Computed values

crystal  system  functional  remark  ⁶⁹Ga isotropic hyperfine coupling [MHz]  axial hyperfine coupling constant b of ⁶⁹Ga (with A∥ = a + 2b) [MHz]
monoclinic Ga2O3  Li-on-Ga substitution, charge 0, spin 1, on the Ga site with 4 O at a mean 1.84 Å, about C1 symmetry, nucleus: Ga with 6 O at 1.93 to 2.06 Å, 2.02 Å from the atom with the most spin, mean of 2 alike  PBEsol on HSE06 geometries  the isotropic part lacks core polarization  -35.1  -0.35